hydroxylated (0001) face of α-phase Al2O3 carrying 15.3 × 10¹⁴ bridging OH/cm², etch step *Al + *OH + HF(g) + HF(g) → *Al-F + HF(g) + H2O(g) (HF turning OH into H2O, with a second HF as the proton's relay), 1.37 nm² cell | r2SCAN+rVV10 (remark: the saddle covers only a later part of the step) | Al-F distance at the transition state (a bond that the reaction forms) 1.93 Å | F-H distance at the transition state (a bond that the reaction forms) 1.07 Å | O-H distance at the transition state (a bond that the reaction forms) 0.99 Å | F-H distance at the transition state (a bond that the reaction breaks, shorter of two) 1.24 Å | F-H distance at the transition state (a bond that the reaction breaks, longer of two) 1.58 Å | O-Al distance at the transition state (a bond that the reaction breaks, shorter of two) 1.92 Å